[r2SCAN+rVV10] rutile TiO2 with 2 Al for Ti and 1 O vacancy in 8 formula units, lowest arrangement found, (101) film at +2% biaxial strain, space group P1, the ideal rutile cell's axes (remark: not checked against measurements; undoped rutile TiO2 comes out much too soft; includes local shifts around the defects): mean polar displacement of Ti along a = 0.053 Å, mean polar displacement of Ti along b = 0.051 Å, mean polar displacement of Ti along c = 0.043 Å
[rev-vdW-DF2] WOI3* on W(110) (remark: some starts fell apart, so it may be short-lived): zero-point energy change on adsorption = 0.02 eV, net Bader charge on the adsorbate = -1.40 e, work function change on adsorption (one adsorbate per 1.14 nm²) = -0.78 eV, highest harmonic wavenumber of the adsorbate = 594 cm-1
[r2SCAN on r2SCAN+rVV10 geometries] hydroxylated monoclinic HfO2(-111), with 2.3 terminal OH and 2.3 bridging OH per nm², F atom (bonded to Mo; F-Mo 1.83 Å; one of 2 alike) of intact adsorbed MoF6, coverage 0.76 per nm² (remark: partly dissociated, with a bond stretched by over 18%): Bader charge of F (ground state) = -0.52 e, Bader charge of F (with the core hole, counting its charge) = 0.06 e, adsorbate's gain of Bader electrons with the core hole (which overstates the charge transfer) = 0.41, range of the initial-state F 1s shifts over the like atoms (highest less lowest) = 0.14 eV
[HSE06 on r2SCAN geometries] In-Ga-Zn oxide (amorphous, 5:1:6 metal atomic ratio), O vacancy (charge +1; the missing O was bonded to 2 In and 2 Zn; nearest metals Zn at 2.0 Å, In at 2.0 Å, In at 2.1 Å, Zn at 2.2 Å and Zn at 3.1 Å) (remark: not checked against measurements; a learned potential made the glass; it may ionize in a larger cell; this form is never the stable one in HSE06): standard deviation of the whole ESR pattern from In, Ga and H hyperfine splittings = 158.8 mT, standard deviation of the whole ESR pattern from In, Ga and H hyperfine splittings (without the nucleus that adds most) = 33.7 mT, participation ratio of the spin (as a share of a cell of about 160 atoms) = 0.067
[r2SCAN ΔSCF] diamond cubic silicon (Fd-3m, #227), defect pair of a C substitutional and a Bi substitutional, charge +1, atom: C with 3 Si at 1.99 Å and 1 Bi at 2.40 Å, part of the defect (remark: such values missed their lab check; one k-point can split like atoms by about 0.3 eV): initial-state part of the C 1s shift (relative to C on Si's site at charge 0) = 0.48 eV
[r2SCAN meta-GGA] In-Ga-Zn oxide (amorphous, 2:1:3 metal atomic ratio), Zn atom (bonded to 4 O; 2.46 Å from the defect) at interstitial H (charge +1; as a hydroxyl; nearest metals Zn at 2.5 Å, Zn at 2.5 Å, In at 2.7 Å, Zn at 2.7 Å and In at 3.0 Å) (remark: such values missed their lab check; a learned potential made the glass): quadrupole coupling C_Q of ⁶⁷Zn = 15.1 MHz, field-gradient asymmetry η = 0.60
[transition-state theory on optB88-vdW//r2SCAN+rVV10] Ru(0001) (clean surface), reaction [C6H17N2Si]* + Ti(NMe2)4 → NMe2* + [C6H17N2Si]Ti(NMe2)3* (Ti(NMe2)4 = tetrakis(dimethylamido)titanium) at a full inhibitor layer of bis(dimethylamino)dimethylsilane (bound by SiMe2(NMe2)2 → SiC6H17N2* + ½ H2; 1.9 per nm²), surface cell area 1.57 nm², p = 10 Pa (remark: not checked against measurements; from a constrained structure, not a true saddle; the final products' energy is unknown; with estimated vibrations): log10 of the net rate per site in s⁻¹, ignoring competing reactions (150 °C) = -34.3, log10 of the net rate per site in s⁻¹, ignoring competing reactions (250 °C) = -29.1, log10 of the net rate per site in s⁻¹, ignoring competing reactions (350 °C) = -25.5
[PBEsol ΔSCF on r2SCAN geometries] IGZO (P2/m, #10), In vacancy, Ga and Zn ordered in rows, charge -3, on the In site with 6 O at 2.15 to 2.21 Å, atom: In with 6 O at 2.06 to 2.32 Å, 3.2 Å from the defect (remark: such values missed their lab check, which had only other elements): core-level In 3d binding-energy shift (relative to the same site in the perfect crystal) = -1.15 eV, core-level In 3d binding-energy shift (relative to the mean over In's sites in the perfect crystal) = -1.17 eV
[CCSD(T)//PBE0-D3(BJ)] gas-phase reaction Sn(Me-amd)2 + H2O → Sn(OH)(Me-amd) + HMe-amd, Me-amd: N,N'-dimethylacetamidinato (remark: not checked against measurements): reaction enthalpy at 298 K = 16.4 kJ/mol
[r2SCAN meta-GGA] amorphous oxide of Ga and Zn in the atomic ratio 2:1, O atom (bonded to 3 Ga; 3.28 Å from the defect) at an O vacancy (charge +2; the missing O was bonded to 3 Ga; nearest metals Ga at 2.0 Å, Ga at 2.2 Å, Ga at 2.4 Å, Zn at 3.1 Å and Ga at 3.1 Å) (remark: not checked against measurements; a learned potential made the glass; without the cell's charged background, about 0.2 eV higher per unit of positive charge; with the core hole its sign may differ): initial-state O 1s binding-energy shift (relative to its element's mean in the defect-free film) = 0.26 eV, initial-state O 1s binding-energy shift (relative to the same atom without the defect) = 0.49 eV
[r2SCAN+rVV10] NH on α-cristobalite SiO2(101) with 2.4 trimethylsiloxy and 2.4 OH groups per nm², coverage 0.61 per nm², reacted: CH4N (with CH3 from the surface, on Si) (remark: not checked against measurements; one of several forms of this termination; other products may be lower): reactive adsorption energy from the gas (negative if exothermic) = -4.44 eV
[scalar-relativistic r2SCAN] Ti + Xe system (two neutral atoms in free space), in the lowest electronic state located: energy of the next electron configuration found above the lowest (2.4 Å apart) = 0.23 eV, energy of the next electron configuration found above the lowest (2.6 Å apart) = 0.19 eV, energy of the next electron configuration found above the lowest (2.8 Å apart) = 0.15 eV, energy of the next electron configuration found above the lowest (3 Å apart) = 0.11 eV
[r2SCAN-D4//ωB97X-D3(BJ)] gas-phase dissociation CrO2HEt → CrO2H + C2H5 (remark: not checked against measurements; the double hybrid and the other functionals disagree): bond dissociation energy at 0 K = 2.47 eV
[scalar-relativistic PBE0] Na + Ar system (two neutral atoms in free space), collision: head-on, energy: CM frame, electronic state: lowest found (remark: not checked against measurements): distance of closest approach (at 1000 eV) = 0.3932 Å, distance of closest approach (at 3000 eV) = 0.2385 Å
[r2SCAN meta-GGA] amorphous oxide of Ga and Zn in the atomic ratio 1:1, 13 O atoms (those within 4 Å of the defect) at an O vacancy holding one H (charge +1; as H on metal; the missing O was bonded to 2 Ga and 1 Zn; nearest metals Zn at 1.9 Å, Ga at 2.1 Å, Ga at 2.2 Å, Ga at 3.2 Å and Zn at 3.2 Å) (remark: not checked against measurements; a learned potential made the glass; without the cell's charged background, about 0.2 eV higher per unit of positive charge): mean initial-state O 1s binding-energy shift (relative to the same atoms without the defect) = 0.03 eV
[r2SCAN-D4/SMD//B3LYP-D4] breaking of the Si-N bond by F⁻(aq) in silicon nitride modeled as the cluster Si(NH2)F2-NHSiH3, extra explicit waters: 3, etchant: 1 M, mechanism: associative (remark: this method missed its lab check; the change with temperature is unreliable; ωB97M-V's Si-N barriers are far below those from measured etch rates): log10 of the Eyring rate per bond in s⁻¹ (80 °C, 1 mol/L of etchant) = 3.8
[LC-ωPBE] Si(110) surface covered with SiO2, Si dangling bond (backed by three Si, a centre of the Pb family) near the interface, 0.8 Å into the Si from interface 2, total charge 0, reaction: Si• + H2 → Si-H + H (remark: one path at one site in one model; the released atom ends up bonded, not free; the same calculation in HSE06 missed its lab check): energy of the initial state relative to the neutral dangling bond alone and H2 in the gas = 0.24 eV, energy of the transition state relative to the neutral dangling bond alone and H2 in the gas = 1.51 eV, energy of the final state relative to the neutral dangling bond alone and H2 in the gas = 1.00 eV, reaction energy from separated reactants to separated products = 1.08 eV
[rev-vdW-DF2] N2 at an selenium site in freestanding monolayer 2H-WSe2 (remark: the same atoms are lower as another defect; such values missed their lab check): transition level above valence band (+1/0) = 0.13 eV, transition level below conduction band (+1/0) = 1.47 eV, transition level relative to the vacuum level (+1/0) = -5.19 eV, transition level above valence band (0/-1) = 1.57 eV, transition level below conduction band (0/-1) = 0.03 eV, transition level relative to the vacuum level (0/-1) = -3.75 eV
[B2GP-PLYP-D3(BJ)//ωB97X-D3(BJ)] cleavage of the NiH–H bond in gas-phase NiH2 (remark: not checked against measurements; a ground state's spin is unsure; spin-contaminated): bond dissociation energy at 0 K = 2.20 eV
[rev-vdW-DF2 on r2SCAN+rVV10 geometries] amorphous Na2Si2O5, reaction Na-O + H2O → Na-OH + H-O of one molecule with one Na-O bond, at one 2.23 Å bond picked as typical, with the attacked Na bonded to 5 O, and the leaving O to 1 Si and 3 Na at angles of 97°, 97° and 134° to the bond (remark: barely checked against measurements; a learned potential made the glass; other bonds change too; probably about 0.2 eV too low, to judge by coupled cluster on molecules; the search is unsure in glasses with a metal; includes the molecule's move from another atom, where it may react more easily; the attacked bond doesn't fully break): activation barrier (from the molecule's lowest state beside the bond) = 1.65 eV
[scalar-relativistic MP2] Mg + Se system (two neutral atoms in free space), lowest-lying state found, measured from the free-atom dissociation limit (remark: not checked against measurements): interaction energy (0.2 Å apart) = 7822.1 eV, interaction energy (0.25 Å apart) = 4917.4 eV, interaction energy (0.3 Å apart) = 3219.0 eV, interaction energy (0.35 Å apart) = 2181.8 eV, interaction energy (0.4 Å apart) = 1530.6 eV, interaction energy (0.45 Å apart) = 1111.1 eV
[r2SCAN meta-GGA] AlCu4 (P2_13, #198), r2SCAN-relaxed structure: product ρλ of resistivity and mean free path (constant mean free path) = 17.8 ×10⁻¹⁶ Ω m²
[DFT (PBEsol)] anatase polymorph of SnO2, fully optimized at 0 GPa, space group I41/amd, anatase prototype axes, a ≤ b: lattice constant a = 4.011 Å, lattice constant b = 4.011 Å, lattice constant c = 10.246 Å, volume per formula unit = 41.21 Å³
[r2SCAN meta-GGA] amorphous oxide of In and Zn in the atomic ratio 2:1, O atom (bonded to 3 In and 1 Zn; 3.71 Å from the defect) at interstitial H (charge +1; as a hydroxyl; nearest metals In at 2.6 Å, Zn at 2.6 Å, In at 2.7 Å, In at 3.1 Å and In at 3.2 Å) (remark: such values missed their lab check; a learned potential made the glass; includes a lasting rearrangement of the glass): quadrupole coupling C_Q of ¹⁷O = -3.31 MHz, field-gradient asymmetry η = 0.42